Computed values

formula & space group & system & method & remark & result \\
\hline
Y6Ru5Ag & - & (001)-oriented film, ~7 Å slab cut parallel to {110} of the cubic parent structure, with Fe occupying the outermost Ru sites & HSE06 & - & work function 3.48 eV \\
W3Mo2S7Se3 & Cm & - & optB88-vdW & - & formation energy -0.94 eV per atom \\
SrBi2Al2O7 & R32, No. 155 & substitutional lead on the bismuth site, 1/8 substitution & TASK & - & net spin moment of the cell 0.997 μB; largest spin moment on one atom 0.197 μB \\
InAu2Sb & Pmmn, No. 59 & (100) face, 4.4 Å thin film & GGA-PBEsol & - & surface energy 0.71 J/m² \\
PtNi6Zn2 & C2/m, No. 12 & (100) face, 11.3 Å thin film & vdW-DF & doubtful: it includes the strain energy of another functional's geometry & surface energy 1.97 J/m² \\
Mo2Si3C5 & Cm, No. 8 & neutral missing molybdenum atom, 30-atom supercell, referenced to the pure elements & HSE06 & doubtful: it includes the strain energy of another functional's geometry & formation energy 2.63 eV \\
Ra2LuMoO6 & Fm-3m & neutral Lu vacancy, 40-atom cell, from the pure elements & GGA-PBEsol & - & formation energy 5.09 eV \\
ordered Sn0.5Si0.5O2 & F-43m, No. 216 & - & MACE-MPA-0 (machine-learned potential) & - & volume 22.9 Å³ per atom \\
LiLuS2 & R-3m & neutral O interstitial, 28-atom cell, from the pure elements & WC & doubtful: it includes the strain energy of another functional's geometry & formation energy -1.04 eV \\
Ti2Se3 & P21/m & (010) surface, 8.8 Å film & GAM & - & work function 4.61 eV \\
ZrNi4Ag & F-43m & neutral Ag-on-Ni antisite, 24-atom cell & HSE06 & - & density of states within about 0.4 eV of the Fermi level 0.402 states/eV per atom \\
mcbirneyite (Cu3V2O8) & - & substitutional manganese on the copper site (4-fold site), 1/6 substitution & GAM & doubtful: it includes the strain energy of another functional's geometry & substitution energy -3.14 eV \\
Pb2CdSe2Te & Immm, No. 71 & (010) face, 6.1 Å thin film & r²SCAN & - & theoretical band gap 0.97 eV \\
KFeAgF6 & C2, No. 5 & (100) face, 8.8 Å thin film & GGA-PBEsol & doubtful: the cells may be in different spin or electronic states, so their differences needn't come from the stated change & largest spin moment on one atom 3.684 μB \\
Pb3Zr2TiO9 & Amm2, No. 38 & - & HSE06 & - & theoretical widest gap near the Fermi level 3.788 eV; theoretical gap between filled and empty levels 3.788 eV \\
FeSb2O6 & P4_2/mnm, No. 136 & (100) face, 7.0 Å thin film & HSE06 & doubtful: the result may have an error that comes from the set-up or the analysis & largest spin moment on one atom 3.901 μB \\